DFT results

W$_{2}$VSi$_{6}$ (I4/mmm), gap: HSE06, wavelength: 340, period: 100, width: 30, height: 150; Meep, on r2SCAN; wire-grid extinction ratio at 340 nm: 50.7 dB; wire-grid transmittance at 340 nm: 47 %